Relaxed structures from a DFT study of interstitial N at the coincidence interface of Si-terminated NiSi2(111) with N-terminated TiN(111)

They can include metastable forms and reference structures, such as a clean host or a free molecule. Learned potentials proposed many of the starting structures, and made any amorphous part.

A slab (N49Ni36Si72Ti36), relaxed in r2SCAN with the first 45 atoms held:
193
Lattice="9.52 3.2978 0 -7.616 6.5957 0 0 0 37.05" pbc="T T F"
Ti 0.306 1.656 12.431
Ti 2.287 3.661 12.417
Ti -0.454 4.377 12.404
Ti -3.348 4.911 12.533
Ti 3.202 8.759 12.548
Ti -2.504 2.222 12.554
Ti 5.094 3.204 12.62
Ti 4.212 5.913 12.556
Ti 1.45 6.527 12.563
Ti -1.447 7.036 12.591
Ti -4.405 7.54 12.559
Ti 0.417 9.352 12.62
N 1.895 2.041 13.598
N -0.888 2.814 13.59
N 1.159 4.834 13.589
N 6.697 3.858 13.659
N -1.688 5.34 13.724
N 0.177 7.631 13.656
N -2.803 8.081 13.655
N 0.099 0.089 13.759
N -3.789 3.319 13.809
N 3.753 4.257 13.755
N -4.71 5.871 13.808
N 3.059 7.093 13.819
Si -4.98 4.329 14.694
Si 1.004 1.163 14.906
Si -1.187 4.036 14.895
Si 2.369 4.491 14.895
Si 6.536 4.207 15.338
Si 0.58 7.601 15.334
Si -3.011 7.752 15.336
Ni -3.132 3.182 15.876
Ni -4.908 6.486 15.88
Ni 2.627 6.594 15.879
Ni 0.74 3.223 16.095
Ni 8.427 3.162 16.114
Ni 4.562 3.312 16.117
Ni -1.251 6.493 16.138
Si -1.142 2.089 16.631
Si 2.664 2.154 16.641
Si 0.696 5.419 16.644
Si -3.08 5.336 16.718
Si 4.481 5.473 16.72
Si -1.163 8.72 16.693
Si 2.723 8.744 16.725
N 1.996 2.124 6.501
N -0.874 2.677 6.5
N -3.728 3.228 6.518
N 6.744 3.774 6.527
N 3.9 4.327 6.515
N 1.041 4.886 6.5
N -1.82 5.434 6.511
N -4.672 5.973 6.518
N 2.944 7.082 6.519
N 0.085 7.635 6.526
N -2.762 8.175 6.526
N 1.985 9.821 6.516
Ti -1.184 1.028 7.33
Ti 3.578 2.681 7.33
Ti 0.72 3.23 7.297
Ti -2.134 3.781 7.318
Ti -4.992 4.329 7.334
Ti 5.485 4.877 7.342
Ti 2.626 5.426 7.322
Ti -0.233 5.979 7.325
Ti -3.09 6.532 7.337
Ti -5.947 7.077 7.322
Ti 1.67 8.172 7.342
Ti -1.184 8.726 7.361
N 0.393 1.575 8.838
N 2.318 3.772 8.838
N -0.547 4.34 8.835
N 5.162 3.218 8.886
N -3.403 4.881 8.878
N -6.265 5.429 8.883
N 7.048 5.429 8.867
N 4.211 5.973 8.883
N 1.366 6.542 8.866
N -1.489 7.082 8.881
N -4.349 7.61 8.865
N 0.394 9.284 8.885
Ti 1.992 2.111 9.978
Ti -0.881 2.684 9.973
Ti 3.898 4.326 10.013
Ti 1.054 4.89 9.973
Ti -1.818 5.433 9.998
Ti -4.673 5.966 10.036
Ti -7.534 6.525 10.014
Ti 5.785 6.53 10.034
Ti 2.951 7.085 10.043
Ti 6.732 3.783 10.066
Ti 0.102 7.642 10.061
Ti -2.767 8.159 10.06
N 0.719 3.228 11.178
N -2.138 3.797 11.239
N 2.64 5.419 11.249
N -5.958 7.066 11.249
N 3.586 2.629 11.268
N -4.992 4.328 11.297
N 8.289 4.347 11.269
N 5.463 4.866 11.301
N -0.192 6.013 11.258
N -3.068 6.52 11.29
N 1.669 8.198 11.3
N -1.183 8.729 11.346
Si -3.104 3.209 18.185
Si -4.943 6.491 18.188
Si 2.652 6.56 18.191
Si 0.744 3.22 18.309
Si 8.409 3.228 18.322
Si 4.515 3.27 18.325
Si -1.188 6.473 18.338
Ni -1.2 2.14 19.032
Ni 2.653 2.075 19.043
Ni 0.773 5.446 19.037
Ni -1.168 8.725 19.021
Ni -3.092 5.377 19.084
Ni 4.527 5.463 19.09
Ni 2.685 8.726 19.095
Si 0.727 1.038 19.813
Si -1.153 4.326 19.801
Si 2.642 4.305 19.788
Si 6.439 4.332 19.802
Si -3.063 7.595 19.808
Si 0.751 7.633 19.801
Si -4.975 4.327 19.868
Si -1.171 2.137 21.371
Si 2.648 2.104 21.377
Si -3.087 5.406 21.393
Si 0.75 5.422 21.365
Si 4.558 5.446 21.395
Si -1.165 8.724 21.366
Si 2.648 8.727 21.402
Ni -1.157 4.338 22.126
Ni 2.658 4.306 22.106
Ni 6.465 4.33 22.129
Ni -3.058 7.604 22.134
Ni 0.725 7.621 22.122
Ni 0.72 1.041 22.152
Ni -4.98 4.335 22.2
Si -3.051 3.222 22.929
Si 0.73 3.235 22.925
Si 4.582 3.223 22.896
Si 8.351 3.226 22.942
Si 2.627 6.513 22.893
Si -4.998 6.551 22.943
Si -1.165 6.504 22.955
Si 2.672 4.319 24.443
Si -1.173 4.267 24.544
Si -4.995 4.356 24.503
Si 6.546 4.361 24.538
Si -3.065 7.614 24.472
Si 0.714 7.586 24.46
Si 0.635 1.094 24.592
Ni 8.343 3.12 25.225
Ni 4.606 3.211 25.164
Ni -3.119 3.254 25.198
Ni 0.781 3.306 25.195
Ni 2.617 6.511 25.172
Ni -4.994 6.581 25.237
Ni -1.188 6.512 25.269
Si 4.524 5.405 25.944
Si 2.658 2.193 25.983
Si -3.11 5.428 26.013
Si 2.657 8.694 26.007
Si 0.732 5.444 26.063
Si -1.173 8.71 26.074
Ni -1.139 2.084 26.521
Si -3.042 3.187 27.506
Si 0.661 3.245 27.529
Si 4.595 3.216 27.517
Si 8.392 3.19 27.543
Si 2.629 6.498 27.535
Si -5.016 6.604 27.596
Si -1.175 6.564 27.628
Ni 2.684 2.273 28.209
Ni 4.506 5.377 28.155
Ni -3.094 5.411 28.273
Ni 2.703 8.609 28.287
Ni 0.728 5.434 28.396
Ni -1.161 8.762 28.413
Ni 0.551 1.118 28.518
Si -1.323 2.11 29.014
Si -1.209 4.46 29.105
Si 4.592 7.54 29.104
Si -3.104 7.574 29.093
Si 0.766 7.648 29.092
Si 6.121 4.287 29.404
Si 2.571 4.581 29.545
N 2.475 3.03 30.179
Si 2.39 1.367 30.322
Si -7.258 6.412 30.362
Si 4.477 5.632 30.579

A slab (N49Ni36Si72Ti36), relaxed in r2SCAN with the first 45 atoms held:
193
Lattice="9.52 3.2978 0 -7.616 6.5957 0 0 0 37.05" pbc="T T F"
Ti 0.306 1.656 12.431
Ti 2.287 3.661 12.417
Ti -0.454 4.377 12.404
Ti -3.348 4.911 12.533
Ti 3.202 8.759 12.548
Ti -2.504 2.222 12.554
Ti 5.094 3.204 12.62
Ti 4.212 5.913 12.556
Ti 1.45 6.527 12.563
Ti -1.447 7.036 12.591
Ti -4.405 7.54 12.559
Ti 0.417 9.352 12.62
N 1.895 2.041 13.598
N -0.888 2.814 13.59
N 1.159 4.834 13.589
N 6.697 3.858 13.659
N -1.688 5.34 13.724
N 0.177 7.631 13.656
N -2.803 8.081 13.655
N 0.099 0.089 13.759
N -3.789 3.319 13.809
N 3.753 4.257 13.755
N -4.71 5.871 13.808
N 3.059 7.093 13.819
Si -4.98 4.329 14.694
Si 1.004 1.163 14.906
Si -1.187 4.036 14.895
Si 2.369 4.491 14.895
Si 6.536 4.207 15.338
Si 0.58 7.601 15.334
Si -3.011 7.752 15.336
Ni -3.132 3.182 15.876
Ni -4.908 6.486 15.88
Ni 2.627 6.594 15.879
Ni 0.74 3.223 16.095
Ni 8.427 3.162 16.114
Ni 4.562 3.312 16.117
Ni -1.251 6.493 16.138
Si -1.142 2.089 16.631
Si 2.664 2.154 16.641
Si 0.696 5.419 16.644
Si -3.08 5.336 16.718
Si 4.481 5.473 16.72
Si -1.163 8.72 16.693
Si 2.723 8.744 16.725
N 1.996 2.124 6.501
N -0.874 2.677 6.5
N -3.728 3.229 6.519
N 6.744 3.774 6.528
N 3.9 4.327 6.516
N 1.041 4.886 6.5
N -1.82 5.434 6.512
N -4.672 5.974 6.518
N 2.944 7.082 6.52
N 0.085 7.636 6.526
N -2.762 8.175 6.526
N 1.986 9.821 6.516
Ti -1.184 1.028 7.331
Ti 3.579 2.681 7.33
Ti 0.721 3.23 7.297
Ti -2.134 3.782 7.318
Ti -4.992 4.329 7.335
Ti 5.485 4.878 7.342
Ti 2.627 5.426 7.322
Ti -0.233 5.98 7.326
Ti -3.09 6.533 7.337
Ti -5.947 7.078 7.322
Ti 1.67 8.173 7.342
Ti -1.183 8.726 7.362
N 0.393 1.575 8.839
N 2.318 3.772 8.839
N -0.547 4.34 8.835
N 5.162 3.218 8.886
N -3.403 4.881 8.879
N -6.265 5.429 8.883
N 7.048 5.429 8.867
N 4.211 5.973 8.883
N 1.366 6.543 8.866
N -1.489 7.083 8.881
N -4.349 7.61 8.865
N 0.394 9.285 8.886
Ti 1.992 2.112 9.978
Ti -0.881 2.685 9.973
Ti 3.898 4.327 10.013
Ti 1.054 4.89 9.973
Ti -1.818 5.434 9.998
Ti -4.673 5.966 10.036
Ti -7.534 6.525 10.014
Ti 5.786 6.53 10.035
Ti 2.951 7.086 10.043
Ti 6.732 3.783 10.067
Ti 0.102 7.642 10.061
Ti -2.766 8.16 10.06
N 0.719 3.228 11.178
N -2.138 3.797 11.239
N 2.64 5.42 11.249
N -5.958 7.066 11.249
N 3.586 2.629 11.268
N -4.992 4.328 11.297
N 8.289 4.347 11.269
N 5.463 4.866 11.301
N -0.192 6.013 11.258
N -3.068 6.52 11.29
N 1.669 8.198 11.3
N -1.183 8.73 11.346
Si -3.101 3.208 18.185
Si -4.942 6.491 18.189
Si 2.655 6.562 18.192
Si 0.747 3.221 18.309
Si 8.41 3.227 18.323
Si 4.517 3.27 18.325
Si -1.186 6.472 18.338
Ni -1.196 2.139 19.031
Ni 2.656 2.076 19.044
Ni 0.776 5.449 19.035
Ni -1.17 8.722 19.025
Ni -3.09 5.376 19.083
Ni 4.531 5.463 19.09
Ni 2.685 8.728 19.097
Si 0.731 1.039 19.814
Si -1.148 4.326 19.794
Si 2.644 4.307 19.789
Si 6.443 4.331 19.803
Si -3.064 7.591 19.811
Si 0.751 7.634 19.803
Si -4.974 4.327 19.865
Si -1.162 2.134 21.37
Si 2.653 2.106 21.379
Si -3.085 5.402 21.391
Si 0.754 5.424 21.364
Si 4.565 5.444 21.396
Si -1.166 8.72 21.371
Si 2.649 8.729 21.405
Ni -1.148 4.333 22.112
Ni 2.66 4.309 22.107
Ni 6.478 4.326 22.13
Ni -3.063 7.594 22.142
Ni 0.726 7.62 22.126
Ni 0.731 1.044 22.155
Ni -4.981 4.334 22.192
Si -3.046 3.226 22.912
Si 0.735 3.235 22.927
Si 4.587 3.221 22.88
Si 8.366 3.224 22.944
Si -1.163 6.495 22.946
Si 2.63 6.516 22.9
Si -5.001 6.545 22.964
Si 2.683 4.32 24.445
Si -1.158 4.265 24.536
Si -4.998 4.363 24.5
Si 6.572 4.375 24.543
Si -3.073 7.605 24.481
Si 0.718 7.588 24.467
Si 0.648 1.1 24.605
Ni 4.621 3.212 25.14
Ni 8.373 3.122 25.221
Ni -3.115 3.285 25.167
Ni 0.798 3.313 25.199
Ni 2.621 6.516 25.184
Ni -1.189 6.502 25.25
Ni -5.008 6.562 25.271
Si 4.552 5.408 25.89
Si 2.678 2.187 25.959
Si -3.109 5.435 26.042
Si -1.149 8.708 26.05
Si 0.733 5.447 26.063
Si 2.655 8.68 26.062
Ni -1.136 2.097 26.458
Si -3.01 3.202 27.476
Si 4.602 3.191 27.493
Si 8.43 3.21 27.544
Si 2.643 6.451 27.545
Si 0.68 3.212 27.553
Si -1.198 6.54 27.606
Si -4.998 6.593 27.67
Ni 4.574 5.362 28.08
Ni 2.71 2.254 28.189
Ni -3.076 5.424 28.319
Ni 2.729 8.567 28.34
Ni 0.725 5.42 28.369
Ni -1.137 8.732 28.366
Ni 0.639 1.121 28.645
Si -1.301 2.12 28.918
Si 4.667 7.454 29.06
Si 2.665 4.382 29.212
Si -1.18 4.482 29.162
Si -3.099 7.646 29.169
Si 0.692 7.589 29.161
Si 6.175 4.235 29.355
N 1.784 8.258 30.284
Si -6.969 6.439 30.419
Si 2.604 1.982 30.475
Si 4.45 5.46 30.509

A slab (N49Ni36Si72Ti36), relaxed in r2SCAN with the first 45 atoms held:
193
Lattice="9.52 3.2978 0 -7.616 6.5957 0 0 0 37.05" pbc="T T F"
Ti 0.306 1.656 12.431
Ti 2.287 3.661 12.417
Ti -0.454 4.377 12.404
Ti -3.348 4.911 12.533
Ti 3.202 8.759 12.548
Ti -2.504 2.222 12.554
Ti 5.094 3.204 12.62
Ti 4.212 5.913 12.556
Ti 1.45 6.527 12.563
Ti -1.447 7.036 12.591
Ti -4.405 7.54 12.559
Ti 0.417 9.352 12.62
N 1.895 2.041 13.598
N -0.888 2.814 13.59
N 1.159 4.834 13.589
N 6.697 3.858 13.659
N -1.688 5.34 13.724
N 0.177 7.631 13.656
N -2.803 8.081 13.655
N 0.099 0.089 13.759
N -3.789 3.319 13.809
N 3.753 4.257 13.755
N -4.71 5.871 13.808
N 3.059 7.093 13.819
Si -4.98 4.329 14.694
Si 1.004 1.163 14.906
Si -1.187 4.036 14.895
Si 2.369 4.491 14.895
Si 6.536 4.207 15.338
Si 0.58 7.601 15.334
Si -3.011 7.752 15.336
Ni -3.132 3.182 15.876
Ni -4.908 6.486 15.88
Ni 2.627 6.594 15.879
Ni 0.74 3.223 16.095
Ni 8.427 3.162 16.114
Ni 4.562 3.312 16.117
Ni -1.251 6.493 16.138
Si -1.142 2.089 16.631
Si 2.664 2.154 16.641
Si 0.696 5.419 16.644
Si -3.08 5.336 16.718
Si 4.481 5.473 16.72
Si -1.163 8.72 16.693
Si 2.723 8.744 16.725
N 1.996 2.124 6.501
N -0.874 2.677 6.5
N -3.728 3.228 6.519
N 6.744 3.774 6.528
N 3.9 4.327 6.516
N 1.041 4.886 6.5
N -1.82 5.434 6.512
N -4.672 5.973 6.518
N 2.944 7.082 6.52
N 0.085 7.636 6.527
N -2.762 8.175 6.526
N 1.986 9.821 6.516
Ti -1.184 1.028 7.331
Ti 3.578 2.681 7.33
Ti 0.721 3.23 7.297
Ti -2.134 3.781 7.318
Ti -4.992 4.329 7.335
Ti 5.485 4.877 7.342
Ti 2.626 5.426 7.322
Ti -0.233 5.98 7.326
Ti -3.09 6.532 7.337
Ti -5.947 7.077 7.322
Ti 1.67 8.173 7.342
Ti -1.183 8.726 7.362
N 0.393 1.575 8.839
N 2.318 3.772 8.839
N -0.547 4.34 8.835
N 5.162 3.218 8.886
N -3.403 4.881 8.879
N -6.265 5.429 8.883
N 7.048 5.429 8.867
N 4.211 5.973 8.883
N 1.366 6.542 8.866
N -1.489 7.082 8.881
N -4.349 7.61 8.865
N 0.394 9.285 8.886
Ti 1.992 2.112 9.978
Ti -0.881 2.685 9.973
Ti 3.898 4.326 10.013
Ti 1.054 4.89 9.973
Ti -1.818 5.434 9.998
Ti -4.673 5.966 10.036
Ti -7.534 6.525 10.014
Ti 5.786 6.53 10.034
Ti 2.951 7.085 10.043
Ti 6.732 3.783 10.066
Ti 0.102 7.641 10.062
Ti -2.766 8.159 10.06
N 0.719 3.228 11.178
N -2.138 3.797 11.239
N 2.64 5.419 11.249
N -5.958 7.066 11.249
N 3.586 2.629 11.268
N -4.992 4.328 11.297
N 8.29 4.347 11.269
N 5.463 4.866 11.301
N -0.192 6.013 11.259
N -3.068 6.52 11.29
N 1.67 8.198 11.301
N -1.183 8.73 11.346
Si -3.105 3.209 18.184
Si -4.941 6.488 18.19
Si 2.65 6.559 18.191
Si 0.736 3.214 18.309
Si 8.406 3.228 18.323
Si 4.514 3.269 18.324
Si -1.187 6.471 18.339
Ni -1.209 2.136 19.043
Ni 2.649 2.073 19.036
Ni 0.773 5.439 19.032
Ni -1.17 8.724 19.023
Ni -3.087 5.375 19.092
Ni 4.527 5.464 19.083
Ni 2.683 8.726 19.09
Si 0.724 1.037 19.81
Si -1.15 4.323 19.808
Si 2.644 4.304 19.786
Si 6.43 4.33 19.815
Si -3.067 7.596 19.809
Si 0.749 7.627 19.791
Si -4.977 4.327 19.863
Si -1.188 2.129 21.381
Si 2.643 2.103 21.371
Si -3.084 5.406 21.401
Si 0.751 5.41 21.36
Si 4.553 5.449 21.39
Si -1.172 8.72 21.37
Si 2.641 8.727 21.395
Ni 0.71 1.042 22.143
Ni -1.149 4.327 22.142
Ni 2.666 4.301 22.099
Ni -3.068 7.608 22.134
Ni 0.723 7.604 22.103
Ni -4.989 4.341 22.19
Ni 6.439 4.324 22.155
Si -3.06 3.229 22.918
Si 0.748 3.228 22.928
Si 4.569 3.21 22.944
Si 8.342 3.212 22.914
Si -1.172 6.5 22.949
Si 2.628 6.505 22.889
Si -5.007 6.557 22.942
Si 2.695 4.313 24.44
Si 0.708 7.566 24.439
Si -4.999 4.362 24.493
Si -3.078 7.614 24.478
Si 0.624 1.089 24.58
Si -1.146 4.238 24.571
Si 6.532 4.356 24.568
Ni 8.328 3.09 25.172
Ni 4.576 3.192 25.248
Ni -3.12 3.273 25.178
Ni 0.846 3.298 25.2
Ni 2.626 6.498 25.172
Ni -5.005 6.58 25.225
Ni -1.198 6.501 25.256
Si 4.546 5.417 25.927
Si -3.123 5.433 26.021
Si 0.728 5.444 26.022
Si 2.631 8.698 25.978
Si 2.644 2.148 26.088
Si -1.171 8.706 26.082
Ni -1.13 2.091 26.315
Si -2.913 3.152 27.481
Si 0.638 3.25 27.512
Si 8.302 3.217 27.501
Si 2.622 6.497 27.523
Si 4.489 3.22 27.614
Si -5.031 6.574 27.575
Si -1.187 6.599 27.622
Ni 4.604 5.457 28.141
Ni 2.66 8.658 28.226
Ni -3.084 5.426 28.292
Ni 0.694 5.442 28.303
Ni 0.277 1.262 28.377
Ni 2.632 2.129 28.426
Ni -1.197 8.793 28.405
Si -4.935 4.28 29.037
Si -1.207 4.402 29.033
Si 2.639 4.413 29.108
Si -3.086 7.603 29.065
Si 0.771 7.654 29.115
Si 6.176 4.318 29.393
Si -1.299 2.166 29.757
Si 1.45 0.634 30.226
N 0.02 1.472 30.498
Si 4.263 5.498 30.533
Si 2.802 8.147 30.626

A slab (N49Ni36Si72Ti36), relaxed in r2SCAN with the first 45 atoms held:
193
Lattice="9.52 3.2978 0 -7.616 6.5957 0 0 0 37.05" pbc="T T F"
Ti 0.306 1.656 12.431
Ti 2.287 3.661 12.417
Ti -0.454 4.377 12.404
Ti -3.348 4.911 12.533
Ti 3.202 8.759 12.548
Ti -2.504 2.222 12.554
Ti 5.094 3.204 12.62
Ti 4.212 5.913 12.556
Ti 1.45 6.527 12.563
Ti -1.447 7.036 12.591
Ti -4.405 7.54 12.559
Ti 0.417 9.352 12.62
N 1.895 2.041 13.598
N -0.888 2.814 13.59
N 1.159 4.834 13.589
N 6.697 3.858 13.659
N -1.688 5.34 13.724
N 0.177 7.631 13.656
N -2.803 8.081 13.655
N 0.099 0.089 13.759
N -3.789 3.319 13.809
N 3.753 4.257 13.755
N -4.71 5.871 13.808
N 3.059 7.093 13.819
Si -4.98 4.329 14.694
Si 1.004 1.163 14.906
Si -1.187 4.036 14.895
Si 2.369 4.491 14.895
Si 6.536 4.207 15.338
Si 0.58 7.601 15.334
Si -3.011 7.752 15.336
Ni -3.132 3.182 15.876
Ni -4.908 6.486 15.88
Ni 2.627 6.594 15.879
Ni 0.74 3.223 16.095
Ni 8.427 3.162 16.114
Ni 4.562 3.312 16.117
Ni -1.251 6.493 16.138
Si -1.142 2.089 16.631
Si 2.664 2.154 16.641
Si 0.696 5.419 16.644
Si -3.08 5.336 16.718
Si 4.481 5.473 16.72
Si -1.163 8.72 16.693
Si 2.723 8.744 16.725
N 0.083 7.637 4.333
N 0.1 7.594 5.425
N 1.993 2.125 6.466
N -0.877 2.658 6.488
N -3.727 3.229 6.481
N 3.885 4.34 6.503
N 0.998 4.932 6.535
N -1.764 5.46 6.546
N -4.656 5.981 6.503
N 1.966 9.759 6.55
N 6.737 3.709 6.563
N 2.892 7.118 6.556
N -2.7 8.19 6.562
Ti 3.562 2.693 7.317
Ti 0.716 3.213 7.29
Ti -2.137 3.764 7.309
Ti -4.973 4.336 7.323
Ti 8.331 4.305 7.349
Ti 5.473 4.893 7.327
Ti 2.612 5.438 7.345
Ti -5.93 7.084 7.313
Ti -3.073 6.54 7.354
Ti -0.257 5.859 7.548
Ti 6.328 2.221 7.6
Ti 1.798 8.217 7.574
N 0.39 1.583 8.816
N 5.163 3.215 8.843
N 2.323 3.768 8.817
N -0.548 4.344 8.792
N 7.05 5.436 8.842
N 1.349 6.552 8.844
N -4.358 7.605 8.84
N 3.249 8.724 8.835
N -3.413 4.878 8.854
N 4.213 5.966 8.86
N -1.474 7.086 8.861
N 0.39 9.266 8.864
Ti 1.99 2.114 9.978
Ti -0.874 2.706 9.965
Ti 3.907 4.317 10.009
Ti 1.073 4.895 10.015
Ti -1.844 5.447 10.037
Ti -4.696 5.959 10.025
Ti 5.781 6.529 10.027
Ti 6.749 3.795 10.098
Ti -7.551 6.546 10.058
Ti 2.944 7.064 10.074
Ti 0.103 7.647 10.112
Ti -2.779 8.133 10.096
N 0.718 3.222 11.178
N -2.147 3.796 11.239
N -5.958 7.069 11.249
N -1.233 1.067 11.278
N 3.585 2.629 11.268
N -4.99 4.327 11.295
N 5.461 4.872 11.3
N 2.655 5.407 11.259
N -0.192 6.01 11.267
N -3.088 6.512 11.3
N 1.672 8.2 11.309
N -1.187 8.734 11.351
Si -3.107 3.209 18.186
Si -4.942 6.487 18.19
Si 2.649 6.561 18.19
Si 0.739 3.218 18.309
Si 8.41 3.23 18.323
Si 4.513 3.27 18.324
Si -1.187 6.474 18.339
Ni -1.206 2.139 19.041
Ni 2.651 2.071 19.034
Ni 0.772 5.446 19.036
Ni -1.168 8.728 19.018
Ni -3.087 5.376 19.092
Ni 4.52 5.464 19.086
Ni 2.684 8.726 19.101
Si 0.725 1.039 19.814
Si -1.149 4.325 19.809
Si 2.638 4.299 19.787
Si 6.429 4.334 19.806
Si -3.063 7.598 19.806
Si 0.747 7.632 19.799
Si -4.974 4.327 19.869
Si -1.183 2.134 21.38
Si 2.645 2.096 21.368
Si -3.08 5.408 21.401
Si 0.749 5.419 21.363
Si 4.541 5.445 21.392
Si -1.171 8.73 21.363
Si 2.645 8.728 21.408
Ni -1.145 4.333 22.14
Ni 2.646 4.286 22.103
Ni 6.435 4.333 22.136
Ni -3.055 7.614 22.129
Ni 0.716 7.619 22.121
Ni 0.715 1.044 22.153
Ni -4.979 4.336 22.201
Si -3.047 3.227 22.934
Si 4.565 3.22 22.926
Si 8.334 3.232 22.914
Si 2.622 6.498 22.866
Si -4.993 6.56 22.935
Si 0.73 3.226 22.963
Si -1.174 6.501 22.958
Si 2.658 4.292 24.45
Si -4.98 4.355 24.5
Si 6.515 4.366 24.543
Si -3.065 7.63 24.473
Si 0.7 7.584 24.455
Si 0.638 1.091 24.587
Si -1.15 4.268 24.559
Ni 2.61 6.479 25.127
Ni 8.319 3.136 25.177
Ni 4.573 3.219 25.218
Ni -3.085 3.267 25.204
Ni -4.974 6.593 25.216
Ni 0.793 3.282 25.266
Ni -1.197 6.508 25.27
Si 4.539 5.437 25.924
Si 2.646 8.691 25.862
Si 2.656 2.167 26.079
Si -3.117 5.439 26.065
Si 0.715 5.446 26.064
Si -1.184 8.717 26.059
Ni -1.132 2.059 26.561
Si -3.04 3.226 27.517
Si 8.337 3.176 27.514
Si 2.567 6.467 27.498
Si 0.659 3.211 27.62
Si 4.506 3.265 27.58
Si -5.048 6.612 27.603
Si -1.227 6.585 27.641
Ni 2.657 8.592 28.046
Ni 4.518 5.503 28.125
Ni 2.663 2.225 28.408
Ni -3.143 5.444 28.354
Ni 0.663 5.447 28.376
Ni -1.212 8.793 28.373
Ni 0.495 1.069 28.58
Si -1.357 2.14 29.007
Si -3.106 7.643 29.102
Si 0.765 7.73 29.137
Si -1.246 4.498 29.177
Si 2.645 4.458 29.16
Si 4.492 7.64 29.238
Si 6.101 4.314 29.374
Si 2.575 9.073 30.27
Si 1.616 1.559 30.454
Si 4.341 5.489 30.543
